* rutile MgF₂, (101) face, 12.8 Å film: r2SCAN ionization potential (IP) 8.80 eV